Relaxed structures from a DFT study of interstitial O near the interface of amorphous HfO2 on amorphous SiO2

They can include metastable forms and reference structures, such as a clean host or a free molecule. Learned potentials proposed many of the starting structures, and made any amorphous part.

A periodic cell (Hf40O151Si35), relaxed in r2SCAN:
226
Lattice="11 0 0 0 11 0 0 0 24.3671" pbc="T T T"
O 7.063 3.678 0.07
Hf 8.046 7.348 0.136
Si 8.028 2.365 0.181
Hf 3.297 10.729 0.274
O 0.81 8.657 0.468
O 1.211 3.274 0.57
O 7.071 1.233 0.914
Hf 4.348 7.576 0.933
O 9.341 2.797 1.073
Hf 10.61 4.632 1.143
O 6.262 7.998 1.229
Hf 10.81 10.272 1.237
O 1.571 0.263 1.274
O 9.085 8.715 1.361
O 8.723 5.821 1.47
Hf 7.3 10.092 1.489
O 3.987 0.845 1.887
O 3.419 9.254 1.914
O 9.107 0.147 1.966
Hf 2.258 2.109 2.078
O 0.639 5.909 2.281
O 4.205 3.318 2.455
O 3.457 6.669 2.493
Hf 5.696 1.914 2.695
O 0.258 9.103 2.928
O 5.874 10.766 2.916
O 0.26 1.621 3.01
O 7.422 2.974 2.963
Hf 9.287 1.886 3.095
O 9.842 4.133 3.224
Hf 7.891 4.955 3.2
Hf 1.687 7.638 3.232
O 7.61 9.118 3.273
O 1.744 3.612 3.401
Hf 9.402 8.255 3.374
Hf 3.791 10.459 3.543
Hf 3.906 4.96 3.65
O 5.933 5.38 3.635
O 2.595 1.013 3.944
Hf 0.379 5.036 4.326
O 8.368 6.648 4.288
O 8.224 0.57 4.36
O 10.944 7.124 4.428
O 2.773 8.787 4.495
O 5.342 1.709 4.616
O 2.19 6.009 4.607
Hf 6.771 9.924 4.914
Hf 1.167 2.022 4.98
O 10.017 2.34 5.213
O 6 7.991 5.159
O 9.367 9.129 5.229
O 3.821 3.836 5.33
O 4.781 10.151 5.251
O 7.665 4.389 5.399
Hf 6.48 6.129 5.649
O 0.351 0.201 5.672
O 4.446 6.176 5.673
O 1.231 3.9 5.819
Hf 9.298 0.438 6.035
O 10.167 5.337 6.032
Hf 4.109 8.317 6.103
Hf 9.773 7.333 6.213
Hf 4.455 2.187 6.335
O 2.445 1.667 6.636
Hf 9.091 3.644 6.591
Hf 2.722 5.154 6.607
O 7.243 9.324 6.824
O 7.411 10.76 6.791
O 7.988 6.717 7.019
O 8.286 1.869 7.095
O 0.405 8.058 7.147
Hf 0.836 10.085 7.223
O 2.783 9.764 7.319
O 3.041 7.055 7.397
O 4.941 0.566 7.532
O 5.874 2.953 7.615
O 9.821 10.4 7.736
O 5.012 8.695 7.893
O 10.977 3.051 8.025
O 3.39 3.72 7.974
O 1.222 5.507 8.058
O 5.775 5.782 8.142
Hf 6.731 1.137 8.35
Hf 1.819 2.261 8.514
O 8.77 4.248 8.514
O 0.916 0.461 8.701
Hf 1.633 7.42 8.803
Hf 7.756 6.054 8.943
Hf 4.014 10.344 8.915
Hf 5.067 4.062 9.263
Hf 10.799 4.647 9.252
O 9.757 6.518 9.251
Hf 4.881 7.382 9.375
O 3.352 1.295 9.486
O 0.396 8.964 9.584
O 6.084 10.475 9.589
O 8.441 1.207 9.66
O 3.15 8.5 9.659
Hf 10.088 10.83 9.715
O 6.924 7.622 9.818
O 3.741 5.807 9.928
O 5.969 2.242 10.063
O 6.853 4.669 10.231
O 1.371 3.545 10.286
O 1.027 6.284 10.522
Hf 7.979 2.988 10.627
O 9.038 9.308 10.638
O 9.836 3.75 10.939
Hf 10.377 7.704 10.896
O 3.968 3.657 11.036
Hf 7.037 9.381 10.988
O 10.824 0.925 11.134
O 5.103 8.347 11.301
O 3.863 10.592 11.26
Hf 4.157 1.674 11.393
Hf 2.557 5.08 11.463
Hf 0.261 2.627 11.906
O 8.96 6.662 11.916
Si 4.156 9.322 12.21
O 7.324 10.918 12.164
O 2.346 1.879 12.341
O 7.822 2.47 12.477
O 0.316 7.978 12.581
O 5.399 1.577 12.901
O 1.039 4.362 12.975
O 3.467 5.93 13
O 7.246 8.234 12.99
O 2.91 8.701 13.029
Si 6.965 1.208 13.055
Si 8.378 7.08 13.34
O 5.192 9.763 13.416
O 0.308 1.926 13.789
Si 1.832 1.434 13.851
O 1.961 10.866 14.022
Si 0.037 7.654 14.128
O 9.648 4.178 14.244
O 7.698 5.876 14.17
Si 6.144 8.691 14.155
O 9.433 7.825 14.331
Si 0.24 4.598 14.416
Si 4.309 6.056 14.365
O 5.345 7.325 14.413
Si 2.298 9.357 14.394
O 7.384 0.931 14.591
O 5.058 4.626 14.587
O 0.418 6.18 14.625
O 2.791 2.181 14.892
O 0.962 8.669 14.968
Si 8.401 4.765 15.128
O 7.021 9.398 15.317
O 3.397 9.314 15.578
O 7.218 3.809 15.725
O 3.456 6.298 15.742
O 0.709 3.923 15.805
Si 7.642 10.869 15.756
Si 5.602 3.92 15.949
O 9.201 10.936 16.224
O 4.946 2.465 16.263
Si 3.395 2.018 16.38
O 9.136 5.439 16.397
O 0.305 1.466 16.829
O 3.096 0.533 16.914
O 6.841 0.293 17.086
Si 0.896 2.98 17.1
Si 3.362 9.96 17.058
O 5.076 4.839 17.2
Si 4.201 6.218 17.188
Si 10.008 0.678 17.428
O 2.499 2.951 17.36
O 5.311 7.374 17.429
O 4.769 9.856 17.764
Si 8.931 5.723 17.965
O 2.363 9.101 17.991
O 9.157 1.824 18.232
O 7.61 6.558 18.184
Si 6.179 10.385 18.224
O 3.101 6.495 18.343
O 0.162 3.501 18.453
O 10.192 6.563 18.496
Si 6.438 7.532 18.581
O 7.025 9.044 18.562
O 10.377 10.579 18.564
O 8.711 4.35 18.778
Si 2.598 7.886 19.049
Si 9.698 3.118 19.058
O 5.992 0.27 19.539
O 1.212 7.589 19.752
Si 10.668 7.229 19.88
O 5.895 7.112 20.052
Si 9.92 10.212 20.079
O 3.638 8.373 20.208
O 9.877 8.605 20.221
O 8.457 10.791 20.439
Si 7.049 0.525 20.712
O 9.707 2.874 20.673
O 7.232 2.114 20.812
O 10.452 6.159 21.085
Si 4.73 7.553 21.089
O 10.983 10.896 21.101
Si 8.397 2.866 21.636
O 3.957 6.276 21.716
O 7.85 4.335 22.012
O 6.376 10.989 22.067
O 5.426 8.51 22.22
Si 0.475 0.31 22.577
O 1.029 1.851 22.592
Si 10.675 6.57 22.641
O 1.066 7.473 22.555
O 5.228 4.212 22.659
O 2.623 4.096 22.789
Si 3.904 5.13 22.88
O 1.773 10.258 22.919
O 8.59 2.053 23.042
Si 6.136 9.733 23.019
Si 6.713 4.621 23.144
O 9.445 7.45 23.147
Si 1.987 2.792 23.527
O 6.785 6.157 23.549
Si 1.64 8.639 23.478
O 10.794 5.328 23.683
O 10.447 10.973 23.747
O 7.503 9.333 23.798
O 3.217 8.58 23.856
O 3.098 1.783 24.152
O 3.964 5.9 24.293
O 5.248 10.255 24.288

A periodic cell (Hf40O151Si35, charge -1, net moment 1 μB), relaxed in r2SCAN:
226
Lattice="11 0 0 0 11 0 0 0 24.3671" pbc="T T T"
O 7.087 3.665 0.084
Hf 8.075 7.366 0.118
Si 8.057 2.334 0.168
Hf 3.282 10.712 0.27
O 0.795 8.624 0.471
O 1.235 3.264 0.573
O 7.084 1.172 0.824
Hf 4.355 7.573 0.949
O 9.388 2.778 1.021
Hf 10.637 4.656 1.126
O 8.803 5.754 1.24
O 6.276 8.019 1.246
O 1.556 0.232 1.315
Hf 10.801 10.223 1.273
O 9.074 8.686 1.423
Hf 7.35 10.1 1.504
O 3.955 0.829 1.882
O 3.448 9.249 1.897
O 9.137 0.173 1.987
Hf 2.236 2.11 2.102
O 0.599 5.952 2.342
O 4.161 3.287 2.411
O 3.406 6.681 2.488
Hf 5.671 1.898 2.62
O 7.417 2.884 2.765
Hf 7.804 4.884 2.897
O 5.882 10.793 2.899
O 0.298 1.676 3.034
O 0.247 9.071 2.984
Hf 9.327 1.938 3.122
O 9.843 4.155 3.122
Hf 1.675 7.609 3.298
O 7.682 9.258 3.35
O 1.775 3.672 3.404
O 5.851 5.397 3.385
Hf 9.389 8.261 3.522
Hf 3.721 10.456 3.539
Hf 3.842 4.937 3.596
O 8.229 6.64 3.915
O 2.612 1.069 3.985
O 8.285 0.631 4.393
Hf 0.307 5.036 4.373
O 2.782 8.801 4.499
O 5.444 1.741 4.577
O 2.181 6.015 4.638
O 10.927 7.106 4.589
O 7.728 4.355 4.868
Hf 6.735 10.16 4.869
Hf 1.143 2.091 5.021
O 9.991 2.466 5.2
O 4.746 10.242 5.207
O 3.89 3.903 5.332
Hf 6.6 6.229 5.33
O 6.166 8.225 5.304
O 9.342 8.985 5.445
O 0.319 0.267 5.628
O 4.565 6.296 5.604
O 1.255 3.963 5.837
Hf 9.275 0.481 6.133
O 10.054 5.321 6.095
Hf 4.214 8.389 6.16
Hf 4.477 2.186 6.261
Hf 8.761 3.781 6.488
Hf 9.969 7.339 6.51
O 2.466 1.687 6.632
Hf 2.793 5.242 6.618
O 7.414 10.662 6.724
O 7.938 7.019 6.898
O 7.106 5.062 7.022
Hf 1.025 10.19 7.134
O 8.362 1.925 7.16
O 0.624 8.197 7.242
O 2.956 9.856 7.16
O 4.97 0.586 7.46
O 3.154 7.102 7.487
O 5.922 2.864 7.557
O 10.002 10.455 7.771
O 5.131 8.765 7.911
O 3.409 3.771 7.974
O 1.22 5.597 7.976
O 0.119 2.959 8.102
Hf 6.822 0.967 8.243
O 8.879 4.221 8.545
Hf 1.914 2.288 8.558
O 5.417 5.773 8.634
O 1.234 0.343 8.76
Hf 7.619 5.965 8.833
O 9.673 6.624 8.943
Hf 4.011 10.479 8.884
Hf 1.722 7.403 8.982
Hf 5.14 3.868 9.236
Hf 10.812 4.638 9.159
Hf 4.811 7.499 9.431
O 3.558 1.474 9.524
O 8.503 1.048 9.622
O 3.123 8.791 9.589
O 6.068 10.472 9.571
O 6.896 7.61 9.797
O 0.402 8.882 9.757
Hf 10.245 10.72 9.753
O 6.073 2.162 10.087
O 3.228 6.329 10.141
O 6.951 4.53 10.154
O 1.444 3.572 10.316
Hf 8.101 2.874 10.513
O 0.744 6.14 10.482
O 9.03 9.299 10.637
Hf 10.234 7.572 10.817
O 9.893 3.765 10.904
Hf 7.035 9.374 10.944
O 4.033 3.838 10.994
O 10.925 0.965 11.079
O 5.065 8.453 11.339
O 3.912 10.759 11.368
Hf 4.249 1.798 11.465
Hf 2.486 5.139 11.514
O 8.785 6.586 11.83
Hf 0.29 2.677 11.88
O 7.246 10.864 12.195
Si 4.145 9.438 12.257
O 2.418 2.02 12.386
O 8.01 2.37 12.396
O 0.256 7.765 12.493
O 5.522 1.722 12.949
Si 7.059 1.219 13.039
O 0.975 4.42 13.014
O 7.156 8.206 12.97
O 2.841 8.784 12.965
O 3.417 5.934 13.106
Si 8.266 7.021 13.27
O 5.126 9.789 13.535
O 0.325 1.977 13.778
Si 1.855 1.519 13.857
O 1.986 10.949 14.012
O 7.609 5.823 14.13
Si 10.964 7.61 14.054
O 9.355 7.755 14.227
Si 6.121 8.7 14.178
O 9.62 4.202 14.316
Si 2.197 9.408 14.329
Si 4.283 6.067 14.445
Si 0.21 4.627 14.466
O 5.319 7.342 14.497
O 7.49 0.937 14.579
O 5.037 4.636 14.668
O 0.388 6.21 14.722
O 0.806 8.761 14.804
O 2.798 2.234 14.937
Si 8.349 4.794 15.145
O 7.072 9.399 15.296
O 3.228 9.269 15.562
Si 7.724 10.855 15.729
O 7.21 3.811 15.779
O 0.699 3.939 15.849
O 3.457 6.294 15.845
Si 5.596 3.912 16.009
O 9.288 10.897 16.197
O 4.96 2.444 16.316
Si 3.403 2.018 16.415
O 9.03 5.574 16.385
O 0.347 1.463 16.835
O 3.089 0.527 16.921
Si 3.368 9.951 17.008
O 6.97 0.283 17.089
Si 0.916 2.98 17.124
O 5.075 4.806 17.283
Si 4.216 6.195 17.277
Si 10.05 0.664 17.415
O 2.516 2.954 17.402
O 5.348 7.328 17.516
O 4.866 9.854 17.501
Si 8.947 5.751 17.974
O 2.461 9.127 18.055
O 9.178 1.811 18.194
Si 6.197 10.385 18.161
O 3.125 6.496 18.439
O 7.677 6.595 18.369
O 0.184 3.477 18.487
O 10.256 6.542 18.473
O 6.994 9.052 18.621
O 10.41 10.584 18.573
O 8.732 4.335 18.709
Si 6.453 7.529 18.677
Si 9.699 3.102 19.036
Si 2.631 7.907 19.109
O 5.938 0.278 19.466
O 1.209 7.662 19.757
Si 10.677 7.242 19.861
O 5.897 7.101 20.135
Si 9.897 10.208 20.07
O 9.839 8.597 20.183
O 3.655 8.386 20.284
O 8.426 10.804 20.37
O 9.662 2.862 20.647
Si 7.002 0.512 20.651
O 7.183 2.101 20.789
O 10.471 6.164 21.058
O 10.928 10.872 21.135
Si 4.728 7.538 21.165
Si 8.355 2.848 21.612
O 3.94 6.255 21.753
O 7.822 4.321 22.003
O 6.343 10.932 21.992
O 5.435 8.465 22.303
O 1.071 7.497 22.52
Si 0.44 0.292 22.605
O 0.991 1.836 22.605
Si 10.702 6.564 22.619
O 5.23 4.197 22.697
O 2.629 4.063 22.79
Si 3.898 5.105 22.915
O 1.752 10.25 22.934
O 8.571 2.033 23.007
Si 6.138 9.738 23.031
O 9.46 7.439 23.119
Si 6.719 4.617 23.166
Si 1.979 2.765 23.528
Si 1.633 8.63 23.486
O 10.89 5.33 23.643
O 6.781 6.154 23.572
O 7.519 9.366 23.801
O 10.429 10.946 23.784
O 3.208 8.562 23.86
O 3.088 1.738 24.116
O 3.954 5.878 24.326
O 5.226 10.281 24.26

A periodic cell (Hf40O151Si35), relaxed in r2SCAN:
226
Lattice="11 0 0 0 11 0 0 0 24.3671" pbc="T T T"
Si 8.102 2.287 0.148
O 7.077 3.58 0.101
Hf 8.055 7.322 0.14
Hf 3.265 10.642 0.259
O 0.83 8.554 0.52
O 1.222 3.243 0.59
O 7.133 1.116 0.818
Hf 4.364 7.495 0.941
O 9.419 2.734 1.018
Hf 10.617 4.638 1.116
O 8.773 5.687 1.238
O 6.277 8.008 1.274
Hf 10.812 10.14 1.31
O 1.565 0.168 1.422
O 9.08 8.615 1.472
Hf 7.41 10.032 1.536
O 3.945 0.789 1.882
O 3.504 9.207 1.855
O 9.18 0.146 2.021
Hf 2.252 2.098 2.079
O 0.573 5.925 2.348
Hf 5.721 1.846 2.443
O 4.191 3.238 2.363
O 3.397 6.621 2.478
O 7.461 2.845 2.774
O 5.894 10.706 2.835
Hf 7.778 4.846 2.892
O 0.245 9.024 3.05
O 0.349 1.673 3.101
Hf 9.354 1.916 3.134
O 9.82 4.126 3.145
O 5.827 5.385 3.323
Hf 1.68 7.544 3.306
O 1.826 3.66 3.394
O 7.756 9.28 3.427
Hf 3.768 10.415 3.482
Hf 3.828 4.852 3.591
Hf 9.415 8.204 3.642
O 8.186 6.615 3.865
O 2.808 1.139 4.143
O 8.362 0.621 4.443
O 5.645 1.659 4.397
Hf 0.293 5.008 4.38
O 2.87 8.768 4.436
O 2.199 5.962 4.621
O 10.97 7.048 4.639
O 7.564 4.413 4.94
Hf 6.775 10.232 4.872
Hf 1.134 2.099 5.038
O 4.753 10.373 5.221
O 9.945 2.521 5.275
O 3.913 3.77 5.339
Hf 6.544 6.274 5.251
O 6.162 8.272 5.325
O 0.283 0.279 5.623
O 4.551 6.261 5.591
O 9.22 8.705 5.618
O 1.264 3.947 5.846
Hf 4.329 1.809 5.856
O 10.048 5.238 6.065
Hf 9.278 0.67 6.229
Hf 4.197 8.413 6.161
Hf 8.595 3.895 6.535
Hf 2.807 5.228 6.595
O 2.403 1.704 6.658
Hf 9.962 7.189 6.67
O 7.462 10.71 6.736
O 7.796 6.279 6.925
O 2.943 9.861 7.037
Hf 1.02 10.232 7.149
O 0.6 8.258 7.228
O 8.291 2.04 7.271
O 5.758 2.711 7.317
O 6.451 4.004 7.313
O 4.904 0.66 7.465
O 3.167 7.109 7.47
O 1.128 5.685 7.866
O 5.095 8.867 7.893
O 10.108 10.701 7.862
O 3.349 3.936 8.084
O 0.153 2.92 8.21
Hf 6.774 0.923 8.291
Hf 2.002 2.356 8.592
O 8.866 4.327 8.582
O 5.509 5.901 8.642
O 1.656 0.296 8.774
O 9.643 6.795 8.839
Hf 1.705 7.442 8.937
Hf 3.812 10.598 8.856
Hf 7.595 6.056 9.004
Hf 10.84 4.651 9.134
Hf 5.158 3.933 9.153
Hf 4.798 7.62 9.415
O 3.078 8.851 9.548
O 3.683 1.662 9.572
O 5.975 10.551 9.618
O 8.489 1.009 9.683
O 0.384 8.951 9.742
O 6.9 7.767 9.775
O 6.202 2.286 9.855
Hf 10.187 10.773 9.853
O 3.231 6.404 10.116
O 6.943 4.615 10.261
O 1.479 3.659 10.355
O 0.728 6.193 10.393
Hf 8.125 2.949 10.458
O 9.022 9.347 10.724
Hf 10.255 7.631 10.804
O 9.916 3.848 10.884
O 0.047 1.067 10.997
O 4.103 3.943 10.992
Hf 6.997 9.479 10.977
O 5.02 8.552 11.319
O 3.83 10.86 11.402
Hf 4.186 1.905 11.531
Hf 2.535 5.213 11.509
O 8.723 6.616 11.676
Hf 0.288 2.776 11.896
O 7.281 10.935 12.233
O 8.078 2.43 12.344
Si 4.101 9.522 12.261
O 2.409 2.125 12.446
O 0.291 7.685 12.468
O 5.584 1.834 12.889
O 7.122 8.229 12.897
Si 7.115 1.317 13.034
O 0.966 4.49 13.042
O 2.814 8.839 12.97
O 3.423 6 13.122
Si 8.22 7.015 13.144
O 5.118 9.844 13.52
O 0.286 2.03 13.776
Si 1.812 1.569 13.895
O 7.581 5.804 13.991
Si 10.943 7.613 14.029
O 1.943 10.997 13.985
O 9.325 7.729 14.096
Si 6.131 8.751 14.141
Si 2.139 9.457 14.323
O 9.627 4.281 14.391
Si 0.221 4.684 14.513
Si 4.299 6.124 14.462
O 5.341 7.396 14.492
O 7.528 1.04 14.577
O 5.027 4.678 14.669
O 0.72 8.831 14.738
O 0.387 6.268 14.787
O 2.77 2.237 14.983
Si 8.305 4.884 15.123
O 7.122 9.462 15.208
O 3.136 9.305 15.577
O 7.206 3.856 15.748
Si 7.75 10.912 15.693
O 0.721 3.975 15.881
O 3.511 6.361 15.88
Si 5.595 3.929 15.995
O 9.309 10.918 16.179
O 4.979 2.449 16.272
Si 3.428 2.03 16.441
O 8.832 5.796 16.354
O 0.383 1.475 16.816
O 6.957 0.292 17.042
O 3.161 0.541 16.974
Si 3.378 9.955 17.026
Si 0.949 2.99 17.141
O 5.064 4.775 17.292
Si 4.299 6.216 17.296
Si 10.092 0.66 17.398
O 2.546 2.968 17.427
O 4.9 9.769 17.436
O 5.535 7.246 17.484
Si 8.953 5.785 17.956
O 2.492 9.17 18.119
Si 6.213 10.359 18.105
O 9.205 1.781 18.188
O 10.331 6.484 18.418
O 0.216 3.45 18.512
O 8.757 4.297 18.533
O 3.253 6.573 18.476
O 10.478 10.579 18.549
O 7.053 9.058 18.575
O 7.803 6.61 18.66
Si 6.531 7.534 18.72
Si 9.705 3.096 18.997
Si 2.663 7.936 19.158
O 5.946 0.246 19.417
Si 10.697 7.203 19.818
O 1.236 7.605 19.752
Si 9.928 10.181 20.029
O 5.861 7.174 20.144
O 9.866 8.569 20.117
O 8.461 10.799 20.299
O 3.614 8.415 20.396
Si 7.021 0.464 20.598
O 9.62 2.908 20.612
O 7.169 2.053 20.793
O 10.45 6.145 21.032
Si 4.709 7.53 21.21
O 10.924 10.812 21.155
Si 8.333 2.831 21.594
O 3.949 6.205 21.753
O 6.397 10.823 21.924
O 7.78 4.287 22.025
O 5.443 8.388 22.388
O 1.025 7.47 22.527
Si 0.422 0.235 22.626
O 0.963 1.784 22.628
Si 10.661 6.532 22.597
O 5.202 4.132 22.731
O 2.602 4.01 22.778
Si 3.873 5.052 22.909
O 8.604 2.011 22.985
Si 6.143 9.709 23.03
O 1.741 10.2 22.976
O 9.412 7.391 23.113
Si 6.687 4.558 23.201
Si 1.947 2.728 23.534
Si 1.628 8.565 23.506
O 10.857 5.299 23.632
O 6.739 6.083 23.656
O 7.506 9.342 23.844
O 10.433 10.881 23.825
O 3.207 8.494 23.856
O 3.033 1.706 24.176
O 5.184 10.337 24.174
O 3.908 5.815 24.325

A periodic cell (Hf40O151Si35, charge +2), relaxed in r2SCAN:
226
Lattice="11 0 0 0 11 0 0 0 24.3671" pbc="T T T"
O 7.02 3.654 0.103
Hf 8.023 7.326 0.144
Si 7.995 2.347 0.182
Hf 3.331 10.735 0.196
O 1.184 3.252 0.569
O 0.897 8.663 0.738
O 7.034 1.221 0.917
Hf 4.348 7.564 0.852
O 9.298 2.763 1.11
Hf 10.577 4.569 1.135
O 6.25 8.019 1.206
O 1.684 0.216 1.342
O 9.039 8.68 1.409
Hf 7.247 10.058 1.419
O 8.711 5.799 1.5
Hf 10.831 10.412 1.474
O 4.004 0.892 1.849
O 3.518 9.274 1.831
Hf 2.246 2.097 2.039
O 8.975 0.094 2.071
O 0.624 5.843 2.285
O 3.42 6.697 2.433
O 4.133 3.368 2.497
Hf 5.638 1.954 2.67
O 0.119 1.314 2.914
O 5.833 10.785 2.906
O 7.371 2.971 2.99
Hf 9.207 1.841 3.131
Hf 1.562 7.587 3.109
O 0.145 9.12 3.083
Hf 7.896 4.932 3.184
O 9.796 4.077 3.261
O 7.486 9.069 3.261
O 1.472 3.417 3.405
Hf 9.29 8.241 3.408
Hf 3.699 10.457 3.438
Hf 3.989 5.09 3.622
O 5.968 5.461 3.607
O 2.545 1.016 3.91
Hf 0.37 4.946 4.343
O 8.302 6.624 4.332
O 10.867 7.055 4.407
O 2.752 8.714 4.389
O 8.102 0.519 4.47
O 5.352 1.695 4.612
O 2.165 5.971 4.559
Hf 6.638 10.065 4.726
Hf 1.138 1.953 4.996
O 9.99 2.221 5.204
O 4.655 10.182 5.172
O 3.87 3.885 5.291
O 6.069 8.141 5.344
O 9.201 9.075 5.345
O 7.609 4.37 5.461
O 4.449 6.272 5.513
O 0.343 0.098 5.739
Hf 6.54 6.193 5.652
O 1.29 3.857 5.827
Hf 9.316 0.2 6.044
Hf 4.054 8.355 5.962
O 10.138 5.218 6.056
Hf 9.86 7.234 6.234
Hf 4.466 2.235 6.311
Hf 2.786 5.172 6.543
O 2.454 1.653 6.617
Hf 9.012 3.519 6.59
O 7.05 10.382 6.909
O 8.246 1.649 7.048
O 8.038 6.761 7.023
O 0.527 8.009 7.092
O 2.865 9.705 7.317
Hf 0.896 10.042 7.337
O 3.316 7.055 7.489
O 4.897 0.643 7.563
O 5.925 2.971 7.597
O 6.803 9.157 7.605
O 5.341 8.914 7.759
O 9.802 10.304 7.78
O 3.433 3.732 7.934
O 10.973 3.034 7.999
O 1.298 5.532 7.986
O 5.827 5.815 8.076
Hf 6.712 1.157 8.369
Hf 1.831 2.3 8.488
O 8.749 4.213 8.489
O 0.913 0.493 8.722
Hf 1.741 7.401 8.777
Hf 7.801 6.069 8.937
Hf 4.022 10.481 9.006
Hf 5.1 4.08 9.249
Hf 10.829 4.648 9.189
O 9.814 6.522 9.156
Hf 4.915 7.38 9.35
O 3.333 1.348 9.537
O 0.508 8.95 9.501
O 8.458 1.25 9.649
O 3.294 8.579 9.559
O 6.03 10.545 9.664
Hf 10.059 10.917 9.741
O 6.933 7.655 9.767
O 5.996 2.288 10.046
O 3.818 5.858 9.957
O 1.383 3.572 10.243
O 6.86 4.72 10.22
O 1.096 6.306 10.461
Hf 7.998 3.043 10.622
O 9.08 9.328 10.596
Hf 10.433 7.722 10.831
O 9.863 3.802 10.888
O 3.992 3.69 11.018
Hf 7.066 9.387 11.027
O 10.841 0.954 11.162
O 5.121 8.364 11.279
O 3.865 10.63 11.284
Hf 4.165 1.721 11.46
Hf 2.578 5.098 11.497
O 8.963 6.695 11.793
Hf 0.267 2.676 11.915
O 7.403 10.949 12.132
Si 4.191 9.341 12.214
O 2.356 1.952 12.355
O 7.885 2.496 12.461
O 0.358 7.929 12.518
O 5.473 1.596 12.893
O 7.271 8.238 12.94
O 1.068 4.399 12.965
O 3.493 5.957 13.001
O 2.94 8.724 13.017
Si 7.044 1.226 13.055
Si 8.403 7.062 13.251
O 5.259 9.778 13.386
O 0.313 1.971 13.785
Si 1.836 1.474 13.866
O 1.982 10.902 13.962
O 7.72 5.856 14.068
Si 0.068 7.653 14.082
Si 6.195 8.697 14.147
O 9.684 4.216 14.229
O 9.46 7.799 14.235
Si 0.273 4.623 14.435
Si 4.338 6.079 14.376
O 5.385 7.341 14.398
Si 2.302 9.397 14.37
O 7.482 0.925 14.573
O 5.07 4.641 14.58
O 0.478 6.205 14.625
O 2.802 2.206 14.902
O 0.943 8.721 14.897
Si 8.415 4.796 15.1
O 7.096 9.397 15.285
O 3.382 9.347 15.56
O 7.237 3.838 15.698
O 3.488 6.335 15.744
O 0.724 3.937 15.818
Si 7.703 10.867 15.759
Si 5.62 3.937 15.947
O 4.965 2.48 16.254
O 9.245 10.918 16.274
Si 3.412 2.041 16.395
O 9.123 5.518 16.357
O 0.325 1.482 16.85
O 3.1 0.555 16.914
O 6.848 0.297 17.047
Si 0.913 2.996 17.124
Si 3.359 9.98 17.051
O 5.091 4.853 17.195
Si 4.222 6.237 17.2
O 2.517 2.978 17.371
O 5.344 7.377 17.443
Si 10.042 0.687 17.474
O 4.78 9.858 17.717
Si 8.959 5.757 17.944
O 2.367 9.118 17.988
O 9.165 1.832 18.246
O 7.672 6.625 18.213
Si 6.174 10.41 18.198
O 3.108 6.518 18.342
O 0.17 3.515 18.472
O 10.252 6.543 18.493
Si 6.464 7.557 18.599
O 7.016 9.081 18.585
O 10.43 10.624 18.641
O 8.713 4.367 18.722
Si 9.692 3.142 19.056
Si 2.607 7.908 19.052
O 5.97 0.333 19.485
O 1.232 7.628 19.792
Si 10.69 7.232 19.879
O 5.918 7.114 20.065
Si 9.89 10.199 20.115
O 3.664 8.388 20.202
O 9.853 8.587 20.206
O 8.419 10.793 20.407
Si 7.019 0.539 20.674
O 9.671 2.921 20.677
O 7.202 2.122 20.84
O 10.494 6.162 21.094
Si 4.728 7.534 21.079
O 10.863 10.83 21.257
Si 8.368 2.883 21.643
O 3.94 6.251 21.682
O 6.337 10.948 22.008
O 7.809 4.342 22.056
O 5.411 8.453 22.261
O 0.943 1.827 22.636
Si 0.378 0.289 22.701
O 5.18 4.185 22.683
Si 10.632 6.545 22.658
O 0.984 7.489 22.722
O 2.564 4.081 22.753
Si 3.853 5.111 22.846
Si 6.146 9.706 22.979
O 8.582 2.06 23.053
O 9.375 7.403 23.129
O 1.682 10.246 23.055
Si 6.659 4.602 23.178
Si 1.94 2.783 23.499
O 6.71 6.126 23.638
Si 1.579 8.637 23.645
O 10.728 5.289 23.699
O 3.195 8.592 23.835
O 7.518 9.321 23.768
O 10.426 10.995 23.954
O 3.064 1.785 24.125
O 3.879 5.885 24.262
O 5.288 10.258 24.27
